First-principles data

According to r2SCAN, CaHf2WO8 [Cmmm] has an electron effective mass m* of 1.20 m_0.
According to r2SCAN, La15GdO24 [C2] has an electron effective mass m* of 0.73 m_0.
At the r²SCAN+rVV10 level, monoclinic C13H9BF2N2S [No. 9] shows an electron effective mass m* of 4.10 m_0.
According to r2SCAN, monoclinic Ge2P2S6 [No. 14] has an electron effective mass m* of 0.88 m_0.
At the r²SCAN+rVV10 level, orthorhombic NaNdGa4Se8 [No. 70] shows an electron effective mass m* of 0.61 m_0.
At the r²SCAN+rVV10 level, triclinic C22H20N2O18U2 [No. 2] shows an electron effective mass m* of 21.00 m_0.
According to r²SCAN+U, monoclinic K2NiCl2F2 [No. 12] has an electron effective mass m* of 5.70 m_0.
At the r²SCAN+rVV10 level, monoclinic Tl2SmHoS4 [No. 10] shows an electron effective mass m* of 1.00 m_0.
According to r²SCAN+rVV10, C16H16O3 [P-1] has an electron effective mass m* of 9.50 m_0.
According to r²SCAN+rVV10, triclinic C7H11N3O3 [No. 2] has an electron effective mass m* of 12.00 m_0.
At the r²SCAN+rVV10 level, monoclinic Sr2UP3 [No. 12] shows an electron effective mass m* of 7.00 m_0.
According to r2SCAN, Ruddlesden–Popper Ba3Zr2O7 has an electron effective mass m* of 0.57 m_0.
At the r²SCAN+rVV10 level, RbKHgCl4 [P21/m] shows an electron effective mass m* of 0.70 m_0.
At the r²SCAN+rVV10 level, BaHgBr6 [P2/m] shows an electron effective mass m* of 0.65 m_0.
At the r²SCAN+rVV10 level, NaPbMgCl6 [P-31c] shows an electron effective mass m* of 2.40 m_0.
According to r2SCAN, Li2AgCaF8 [C2/m] has an electron effective mass m* of 5.80 m_0.
According to r²SCAN+rVV10, GeF2 [P212121] has an electron effective mass m* of 1.10 m_0.
According to r2SCAN, orthorhombic MnPdS4 [No. 74] has an electron effective mass m* of 0.50 m_0.
According to r2SCAN, cubic BaLaMgNbO6 [No. 216] has an electron effective mass m* of 2.60 m_0.
At the r2SCAN level, LaAs3O9 [Cmcm] shows an electron effective mass m* of 0.42 m_0.
At the r2SCAN level, cubic K2LaReO6 [No. 225] shows an electron effective mass m* of 0.75 m_0.
At the r²SCAN+rVV10 level, monoclinic InGa2Te3 [No. 12] shows an electron effective mass m* of 0.31 m_0.
At the r²SCAN+U level, rhombohedral NiSnF6 [No. 148] shows an electron effective mass m* of 0.61 m_0.
According to r²SCAN+U, MnFeSiO4 [Pnma] has an electron effective mass m* of 0.47 m_0.
At the r²SCAN+U level, Sr2CoRhO5 [Cmc21] shows an electron effective mass m* of 8.80 m_0.
At the r2SCAN level, cubic Fr2KSmF6 [No. 225] shows an electron effective mass m* of 0.43 m_0.
According to r2SCAN, monoclinic BaNbF7 [No. 11] has an electron effective mass m* of 21.00 m_0.
At the r2SCAN level, monoclinic KCoTiSe3 [No. 11] shows an electron effective mass m* of 1.20 m_0.
At the r2SCAN level, rhombohedral CaAgTi(PO4)3 [No. 161] shows an electron effective mass m* of 3.00 m_0.
According to r2SCAN, cubic silicon dicarbodiimide [No. 224] has an electron effective mass m* of 1.50 m_0.
According to r²SCAN+rVV10, monoclinic RbKFe2S4 [No. 5] has an electron effective mass m* of 4.70 m_0.
At the r2SCAN level, CsIrS2 [R-3m] shows an electron effective mass m* of 0.45 m_0.